Simulation summary

Calculations on La12Ni6Te (space group Im-3) with DFT (r2SCAN) yield a mean Bader atomic volume of lanthanum of 29.2 Å^3, a mean Bader atomic volume of nickel of 23.3 Å^3 and a mean Bader atomic volume of tellurium of 47.1 Å^3.
With r2SCAN+rVV10, we obtain for Rb5GaAs2 (space group R-3m) a mean Bader atomic volume of rubidium of 61.1 Å^3, a mean Bader atomic volume of gallium of 31.0 Å^3 and a mean Bader atomic volume of arsenic of 60.1 Å^3.
With r2SCAN+U, we obtain for EuWF6 (space group C2/m) a mean Bader atomic volume of europium of 18.1 Å^3, a mean Bader atomic volume of tungsten of 12.3 Å^3 and a mean Bader atomic volume of fluorine of 17.3 Å^3.
Calculations on TlMn3S6 (space group P-3m1) with r2SCAN+rVV10 yield a mean Bader atomic volume of thallium of 26.8 Å^3, a mean Bader atomic volume of manganese of 9.1 Å^3 and a mean Bader atomic volume of sulfur of 22.7 Å^3.
Calculations on Pu2Br2F3 (space group C2/m) with r2SCAN+U yield a mean Bader atomic volume of plutonium of 19.6 Å^3, a mean Bader atomic volume of bromine of 31.3 Å^3 and a mean Bader atomic volume of fluorine of 13.0 Å^3.
With r2SCAN+rVV10, we obtain for La6GeSe2S3 (space group C2/m) a mean Bader atomic volume of lanthanum of 23.1 Å^3, a mean Bader atomic volume of germanium of 34.7 Å^3, a mean Bader atomic volume of selenium of 32.7 Å^3 and a mean Bader atomic volume of sulfur of 28.9 Å^3.
With r2SCAN+rVV10, we obtain for C16H16O3 (space group P-1) a mean Bader atomic volume of carbon of 9.9 Å^3, a mean Bader atomic volume of hydrogen of 6.4 Å^3 and a mean Bader atomic volume of oxygen of 13.4 Å^3.
Calculations on SrCu6Ga6 (space group Immm) with DFT (r2SCAN) yield a mean Bader atomic volume of strontium of 16.5 Å^3, a mean Bader atomic volume of copper of 13.6 Å^3 and a mean Bader atomic volume of gallium of 15.9 Å^3.
With r2SCAN+rVV10, we obtain for o'-P2O5 (space group Pnma) a mean Bader atomic volume of phosphorus of 2.8 Å^3 and a mean Bader atomic volume of oxygen of 14.7 Å^3.
With r2SCAN+rVV10, we obtain for NiMnTe4 (space group P2/m) a mean Bader atomic volume of nickel of 12.6 Å^3, a mean Bader atomic volume of manganese of 12.4 Å^3 and a mean Bader atomic volume of tellurium of 30.5 Å^3.
With r2SCAN+rVV10, we obtain for HgGaAlSe2S2 (space group C2) a mean Bader atomic volume of mercury of 24.8 Å^3, a mean Bader atomic volume of gallium of 13.5 Å^3, a mean Bader atomic volume of aluminum of 5.8 Å^3, a mean Bader atomic volume of selenium of 32.3 Å^3 and a mean Bader atomic volume of sulfur of 29.3 Å^3.
With DFT (r2SCAN), we obtain for Ca2MnNi4Ge3 (space group P-4m2) a mean Bader atomic volume of calcium of 12.9 Å^3, a mean Bader atomic volume of manganese of 14.0 Å^3, a mean Bader atomic volume of nickel of 15.9 Å^3 and a mean Bader atomic volume of germanium of 19.3 Å^3.
With DFT (r2SCAN), we obtain for Ti3Pd2Al2 (space group R-3m) a mean Bader atomic volume of titanium of 12.2 Å^3, a mean Bader atomic volume of palladium of 24.1 Å^3 and a mean Bader atomic volume of aluminum of 12.8 Å^3.
Calculations on Li3YBi2S6 (space group C2/m) with DFT (r2SCAN) yield a mean Bader atomic volume of lithium of 4.0 Å^3, a mean Bader atomic volume of yttrium of 14.4 Å^3, a mean Bader atomic volume of bismuth of 21.0 Å^3 and a mean Bader atomic volume of sulfur of 31.0 Å^3.
Calculations on Ag7PaSe6 (space group R3) with DFT (r2SCAN) yield a mean Bader atomic volume of silver of 19.6 Å^3, a mean Bader atomic volume of protactinium of 19.9 Å^3 and a mean Bader atomic volume of selenium of 29.6 Å^3.
With DFT (r2SCAN), we obtain for KThCu2P2 (space group P-3m1) a mean Bader atomic volume of potassium of 21.3 Å^3, a mean Bader atomic volume of thorium of 21.2 Å^3, a mean Bader atomic volume of copper of 16.4 Å^3 and a mean Bader atomic volume of phosphorus of 25.4 Å^3.
With DFT (r2SCAN), we obtain for NdCoGe2 (space group Cmcm) a mean Bader atomic volume of neodymium of 19.6 Å^3, a mean Bader atomic volume of cobalt of 14.2 Å^3 and a mean Bader atomic volume of germanium of 20.1 Å^3.
Calculations on Ti2Pd9Zn (space group P4/mmm) with DFT (r2SCAN) yield a mean Bader atomic volume of titanium of 9.5 Å^3, a mean Bader atomic volume of palladium of 16.2 Å^3 and a mean Bader atomic volume of zinc of 11.6 Å^3.
With DFT (r2SCAN), we obtain for CaSnGe2O6 (space group C2/c) a mean Bader atomic volume of calcium of 12.1 Å^3, a mean Bader atomic volume of tin of 20.9 Å^3, a mean Bader atomic volume of germanium of 8.3 Å^3 and a mean Bader atomic volume of oxygen of 15.5 Å^3.
With r2SCAN+rVV10, we obtain for LaSc4Te6 (space group Cmcm) a mean Bader atomic volume of lanthanum of 23.1 Å^3, a mean Bader atomic volume of scandium of 12.4 Å^3 and a mean Bader atomic volume of tellurium of 39.0 Å^3.
Calculations on CuSbS2 (space group P-1) with r2SCAN+rVV10 yield a mean Bader atomic volume of copper of 16.0 Å^3, a mean Bader atomic volume of antimony of 22.7 Å^3 and a mean Bader atomic volume of sulfur of 26.2 Å^3.
With DFT (r2SCAN), we obtain for Yb2Pb (space group P63/mmc) a mean Bader atomic volume of ytterbium of 20.7 Å^3 and a mean Bader atomic volume of lead of 45.9 Å^3.
Calculations on SrPdCu (space group P-6m2) with DFT (r2SCAN) yield a mean Bader atomic volume of strontium of 19.2 Å^3, a mean Bader atomic volume of palladium of 27.8 Å^3 and a mean Bader atomic volume of copper of 20.8 Å^3.
Calculations on RbIF2 (space group R-3m) with DFT (r2SCAN) yield a mean Bader atomic volume of rubidium of 27.7 Å^3, a mean Bader atomic volume of iodine of 47.7 Å^3 and a mean Bader atomic volume of fluorine of 16.9 Å^3.